DFT results

formula  symmetry  case  theory  remark  principal ¹³⁹La hyperfine value (smallest in size) [MHz]  principal ¹³⁹La hyperfine value (middle in size) [MHz]  principal ¹³⁹La hyperfine value (largest in size) [MHz]
hexagonal lanthanum sesquioxide  P-3m1  N-Al pair (N_{O}–Al_{La}), charge 0, spin 1/2, on the O site with 6 La at a mean 2.73 Å, about Cs symmetry, nucleus: La with 6 O at 2.39 to 2.74 Å and 1 N at 2.43 Å, 2.43 Å from the atom with the most spin  HSE06  this charge is never the stable one; the isotropic part lacks core polarization  202  203  387